HSE run on rhombohedral BaTiO3 in R3m, interstitial Ru (remark: a lower state may be missing; a further charge may be stable; a charge may not be stable; the carriers may be the host's own; this method missed its lab check) finished: highest thermodynamically stable charge state = 6 e